When monoclinic Tb$_{2}$Co$_{3}$Si$_{5}$ (terbium cobalt silicide) (C2/c) is calculated with r²SCAN, the formation energy is -0.72 eV/atom.
When Mg on Cu's site in CuZn2AlSe4 (I-42m) is calculated with r2SCAN with HSE06 band edges, the transition level above valence band (+1/0) is 2.21 eV and the transition level below conduction band (+1/0) is 0.02 eV.